DFT results

Within r²SCAN, SrVO2(SeO3)F (space group #61) is found to have a formation energy of -2.40 eV atom⁻¹.
Within r²SCAN, La4Rh12B3As (space group Im-3m) is found to have a color coordinate L* of 76, a CIELAB a* of 2, a CIE 1976 b* coordinate of 4 and a C* (CIELAB color) of 4.
monoclinic Li2V2(PO4)3 was studied in r2SCAN+U, where its energy above hull (E_hull) equals 13 meV/atom and its volumetric mass density equals 3.03 g/cc.
CaTiAs2 (space group #166) was studied in r²SCAN, where its mean ε2 over 800–2500 nm (interband only, no Drude term) equals 18.
Pd2Zn13 (space group #12) was studied in r²SCAN, where its electric field gradient Vzz at Pd equals -1.19 ×10²¹ V/m², its asymmetry parameter of the electric field gradient at Pd equals 0.47, its magnitude of the Pd quadrupole coupling constant equals 19.0 MHz and its Pd NQR frequency ν_NQR (highest line) equals 5.49 MHz.
Within r²SCAN, La2Cu4ZnSi3 (space group #115) is found to have a La 5d projected DOS at the Fermi level (states/eV per La atom) of 0.69, a La 4f projected DOS at the Fermi level (states/eV per La atom) of 0.079, a Cu 3d projected DOS at the Fermi level (states/eV per Cu atom) of 0.12, a Zn 3d projected DOS at the Fermi level (states/eV per Zn atom) of 0.010 and a Si 3p projected DOS at the Fermi level (states/eV per Si atom) of 0.35.
ScMgRh (space group Pnma) was studied in r²SCAN, where its Sc 3d projected DOS at the Fermi level (states/eV per Sc atom) equals 0.73 and its Rh 4d projected DOS at the Fermi level (states/eV per Rh atom) equals 0.25.
Y2Mg6Zr (space group #191) was studied in r²SCAN, where its mean Bader atomic volume of yttrium equals 27.7 Å³, its mean Bader atomic volume of magnesium equals 16.3 Å³ and its mean Bader atomic volume of zirconium equals 63.5 Å³.
KFeCrS3 (space group #11) was studied in r²SCAN, where its Fe 3d projected DOS at the Fermi level (states/eV per Fe atom) equals 0.59, its Cr 3d projected DOS at the Fermi level (states/eV per Cr atom) equals 0.050 and its S 3p projected DOS at the Fermi level (states/eV per S atom) equals 0.052.
Ca2Au3Zn (space group #25) was studied in r²SCAN, where its color coordinate L* equals 77, its CIELAB a* equals 1, its CIE 1976 b* coordinate equals -6 and its C* (CIELAB color) equals 6.
BaZn2SnCl8 (space group #147) was studied in r2SCAN+rVV10, where its formation energy equals -1.71 eV atom⁻¹.
ScTa2Ru5B2 (space group #65) was studied in r²SCAN, where its ħω_p equals 2.49 eV, its √⟨v_F²⟩ equals 3.07 ×10⁵ m/s, its λ × ρ0 equals 26.4 ×10⁻¹⁶ Ω m², its lowest plasma frequency ωp equals 2.23 eV, its maximum plasma frequency equals 2.90 eV and its resistivity × MFP along the best axis equals 19.0 ×10⁻¹⁶ Ω m².
LiCa2IO6 (space group #148) was studied in r2SCAN shifted to the HSE06 gap, where its threshold energy for direct absorption of 1 per micrometer equals 5.45 eV, its computed energy difference ΔE (absorption onset minus band gap) equals 0.43 eV, its threshold energy for direct absorption of 10 per micrometer equals 5.91 eV, its optical absorption coefficient for vertical transitions at a wavelength of 589 nm equals 0.00 per μm and its ideal solar cell efficiency η (thickness L = 0.5 μm, direct absorption) equals 0.0 %.
Ca2Au3GaAl4 (space group #115) was studied in r²SCAN, where its ħω_p equals 5.66 eV, its √⟨v_F²⟩ equals 7.84 ×10⁵ m/s, its λ × ρ0 equals 12.4 ×10⁻¹⁶ Ω m², its lowest plasma frequency ωp equals 4.16 eV, its maximum plasma frequency equals 6.28 eV and its resistivity × MFP along the best axis equals 10.1 ×10⁻¹⁶ Ω m².
Within r²SCAN, Mg3ZnAl (space group #12) is found to have an average Bader charge of Mg of 1.37 e, an average Bader charge of Zn of -2.07 e and an average Bader charge of Al of -2.04 e.
ScPdZn (space group #63) was studied in r²SCAN, where its average Bader charge of Sc equals 1.59 e, its average Bader charge of Pd equals -1.47 e and its average Bader charge of Zn equals -0.13 e.
YScSe2 (space group #160) was studied in HSE, where its computed band gap Eg equals 0.00 eV.
Within r2SCAN+rVV10, 193Ir Mössbauer spectroscopy of Tb7IrBr12 (space group #148) is found to have a δ(Ir) relative to metallic Ir of 3.58 mm/s.
PaSc3Ru3 (space group #160) was studied in r²SCAN, where its Pa 6d projected DOS at the Fermi level (states/eV per Pa atom) equals 0.24, its Pa 5f projected DOS at the Fermi level (states/eV per Pa atom) equals 0.38, its Sc 3d projected DOS at the Fermi level (states/eV per Sc atom) equals 0.40 and its Ru 4d projected DOS at the Fermi level (states/eV per Ru atom) equals 0.20.
HgCrIrO6 (space group #5) was studied in r²SCAN, where its resistivity–mean free path product along the worst axis equals 260 ×10⁻¹⁶ Ω m².
Within HSE, NiRh2O4 (space group I41/amd) is found to have a computed minimum vertical gap between the valence and conduction bands of 2.49 eV.
Sc2CoAl3 (space group #194) was studied in r²SCAN, where its local magnetic moment on Sc equals 0.22 Bohr magnetons and its local magnetic moment on Co equals -0.61 Bohr magnetons.
TaRhPt2 (space group #139) was studied in r²SCAN, where its average Bader charge of Ta equals 1.76 e, its average Bader charge of Rh equals -0.34 e and its average Bader charge of Pt equals -0.71 e.
Within r²SCAN, Sc6O2N (space group #148) (remark: metallic, and in good metals electrons carry most of the heat) is found to have a B/G of 1.55, a longitudinal sound velocity of 7.41 km/s, a transverse elastic wave velocity vt of 4.36 km/s, an average sound velocity of 4.83 km/s, a Debye temperature of 573 K and a minimum lattice thermal conductivity of 1.4 W m-1 K-1.